Simulation summary

| crystal | space group | system | method | vacuum work function [eV] |
|---|---|---|---|---|
| PSe₃Sn₄ | I4/mmm, tetragonal | (100) surface plane, 14.5 Å thick | HISS | 4.47 |